Crystal, Symmetry, Theory, Result, experimental value
NbVO4, C2/m, r2SCAN+U shifted to the HSE06 gap, "index of refraction at 589 nm along a principal axis tilted 19° from a 2.18; refractive index n at 19° from [010] (λ = 589 nm) 2.19; n (λ = 589 nm, E nearly ⊥ ab) 2.31", -
MgBe2Br6, "C2/c, #15", r2SCAN+rVV10 shifted to the HSE06 gap, "refractive index at 56° from [001] at a wavelength of 589 nm 1.83; n (E ∥ b, λ = 589 nm) 1.83; index of refraction at 589 nm along a principal axis tilted 32° from a 1.85", -
SnF2, "C2/m, #12", r2SCAN+rVV10 shifted to the HSE06 gap, "index of refraction at 589 nm along a principal axis tilted 23° from a 1.85; n (E ∥ b, λ = 589 nm) 1.90; refractive index at 59° from [001] at a wavelength of 589 nm 2.04", -
La2TeF4, R-3m, r2SCAN shifted to the HSE06 gap, ordinary-ray index of refraction at a wavelength of 589 nm 2.23; index of refraction along c at a wavelength of 589 nm 2.28, -
BaUHfS6, "P-31c, #163", r2SCAN+rVV10 shifted to the HSE06 gap, ordinary-ray index of refraction at a wavelength of 589 nm 2.86; index of refraction along c at a wavelength of 589 nm 2.59, -
Ti(PO4)F, "C2/c, #15", r2SCAN shifted to the HSE06 gap, "index of refraction at 589 nm along a principal axis tilted 58° from a 1.80; n (E ∥ b, λ = 589 nm) 1.98; refractive index at 29° from [001] at a wavelength of 589 nm 2.01", -
PtU2S4, "Fdd2, #43", r2SCAN shifted to the HSE06 gap, "refractive index at 589 nm for light polarized along a 3.49; n (E ∥ b, λ = 589 nm) 3.72; index of refraction along c at a wavelength of 589 nm 3.17", -
RbHgIF2, "P2_1/m, #11", r2SCAN shifted to the HSE06 gap + SOC, "n (E ∥ b, λ = 589 nm) 1.73; refractive index at 31° from [001] at a wavelength of 589 nm 1.75; index of refraction at 589 nm along a principal axis tilted 24° from a 2.04", -
C19H13ClO2, P21, r2SCAN+rVV10 shifted to the HSE06 gap, "n (E ∥ b, λ = 589 nm) 1.86; n(589 nm) nearly ⊥ bc 1.94; refractive index at 5° from [001] at a wavelength of 589 nm 2.15", -
SrNiTeO6, "P312, #149", r2SCAN+U shifted to the HSE06 gap, ordinary-ray index of refraction at a wavelength of 589 nm 2.35; index of refraction along c at a wavelength of 589 nm 2.07, -
CeClF3, C2/m, r2SCAN shifted to the HSE06 gap, "n (E ∥ b, λ = 589 nm) 1.86; refractive index at 7° from [001] at a wavelength of 589 nm 2.04; n(589 nm) nearly ⊥ bc 2.42", -
Rb3Na2CuP2, "P6_3/mmc, #194", r2SCAN+rVV10 shifted to the HSE06 gap, ordinary-ray index of refraction at a wavelength of 589 nm 2.83; index of refraction along c at a wavelength of 589 nm 3.50, -
LiTlReBr6, "P-31c, #163", r2SCAN+rVV10 shifted to the HSE06 gap, ordinary-ray index of refraction at a wavelength of 589 nm 2.26; index of refraction along c at a wavelength of 589 nm 2.31, -
YInO3, Pnma, r2SCAN shifted to the HSE06 gap, "refractive index at 589 nm for light polarized along a 2.04; n (E ∥ b, λ = 589 nm) 2.00; index of refraction along c at a wavelength of 589 nm 2.04", -
RbY(SeO4)2, "P-3m1, #164", r2SCAN shifted to the HSE06 gap, ordinary-ray index of refraction at a wavelength of 589 nm 1.60; index of refraction along c at a wavelength of 589 nm 1.63, -
NaCuTe, "P4/nmm, #129", r2SCAN shifted to the HSE06 gap, ordinary-ray index of refraction at a wavelength of 589 nm 3.11; index of refraction along c at a wavelength of 589 nm 3.04, -
Rb3Ba2NpO6, "C2/m, #12", r2SCAN shifted to the HSE06 gap, "index of refraction at 589 nm for light polarized perpendicular to the ab-plane 1.82; refractive index at 589 nm for light polarized along a 1.86; n (E ∥ b, λ = 589 nm) 1.88", -
C10H17N5O5, "P2_1, #4", r2SCAN+rVV10 shifted to the HSE06 gap, "refractive index at 32° from [001] at a wavelength of 589 nm 1.63; n (E ∥ b, λ = 589 nm) 1.67; index of refraction at 589 nm along a principal axis tilted 15° from a 1.68", -
Mn2FeTaO6, R3, r2SCAN+U shifted to the HSE06 gap, ordinary-ray index of refraction at a wavelength of 589 nm 2.38; index of refraction along c at a wavelength of 589 nm 2.29, -
K3Na(SeO3)2, "P-3m1, #164", r2SCAN shifted to the HSE06 gap, ordinary-ray index of refraction at a wavelength of 589 nm 1.72; index of refraction along c at a wavelength of 589 nm 1.60, -
Cs3Bi2Cl9, "P-3m1, #164", r2SCAN+rVV10 shifted to the HSE06 gap, ordinary-ray index of refraction at a wavelength of 589 nm 1.98; index of refraction along c at a wavelength of 589 nm 1.99, -
Ba2MnHfTe5, "Cmc2_1, #36", r2SCAN+rVV10 shifted to the HSE06 gap, "refractive index at 589 nm for light polarized along a 3.64; n (E ∥ b, λ = 589 nm) 3.63; index of refraction along c at a wavelength of 589 nm 3.25", -
ZnB2O4, "C2/c, #15", r2SCAN shifted to the HSE06 gap, "n (λ = 589 nm, E nearly ⊥ ab) 1.74; index of refraction at 589 nm along a principal axis tilted 3° from a 1.77; n (E ∥ b, λ = 589 nm) 1.77", "ZnB2O4 (phase not stated): refractive index 1.673 (at 589 nm, greatest principal value)"
CsGeVF6, "P1, #1", r2SCAN+U shifted to the HSE06 gap, refractive index at 41° from [001] at a wavelength of 589 nm 1.50; refractive index n at 59° from [010] (λ = 589 nm) 1.53; refractive index n at 32° from [010] (λ = 589 nm) 1.55, -
CaZnIrO5, C2/c, r2SCAN shifted to the HSE06 gap, "n (E ∥ b, λ = 589 nm) 3.35; n (λ = 589 nm, E nearly ⊥ ab) 3.95; index of refraction at 589 nm along a principal axis tilted 3° from a 4.04", -
KBiBeF6, "P2_1/m, #11", r2SCAN shifted to the HSE06 gap + SOC, "index of refraction at 589 nm for light polarized perpendicular to the ab-plane 1.61; refractive index at 589 nm for light polarized along a 1.61; n (E ∥ b, λ = 589 nm) 1.63", -
Li2MnHf2Se6, C2/m, r2SCAN shifted to the HSE06 gap, index of refraction at 589 nm for light polarized perpendicular to the ab-plane 2.78; index of refraction at 589 nm along a principal axis tilted 7° from a 3.33; refractive index n at 7° from [010] (λ = 589 nm) 3.52, -
K2WBr4Cl2, C2/m, r2SCAN+U+rVV10 shifted to the HSE06 gap, index of refraction at 589 nm along a principal axis tilted 19° from a 2.12; refractive index n at 24° from [010] (λ = 589 nm) 2.20; refractive index at 54° from [001] at a wavelength of 589 nm 2.23, -
NaFe2Mo3O12, "P-1, #2", r2SCAN+U shifted to the HSE06 gap, refractive index n at 25° from [010] (λ = 589 nm) 2.08; refractive index at 39° from [001] at a wavelength of 589 nm 2.13; index of refraction at 589 nm along a principal axis tilted 3° from a 2.16, -
Cm(NO3)(OH)2, "P2_1, #4", r2SCAN+rVV10 shifted to the HSE06 gap, "refractive index at 589 nm normal to the bc plane 1.75; n (E ∥ b, λ = 589 nm) 1.82; index of refraction along c at a wavelength of 589 nm 1.90", -
CdGe(PO4)2, "C2/m, #12", r2SCAN shifted to the HSE06 gap, "n (E ∥ b, λ = 589 nm) 1.70; index of refraction at 589 nm along a principal axis tilted 25° from a 1.72; refractive index at 25° from [001] at a wavelength of 589 nm 1.75", -
double perovskite Sr2MnTeO6, "P2_1/c, #14", r2SCAN+U shifted to the HSE06 gap, "n (E ∥ b, λ = 589 nm) 2.01; index of refraction at 589 nm along a principal axis tilted 12° from a 2.01; refractive index at 23° from [001] at a wavelength of 589 nm 2.02", -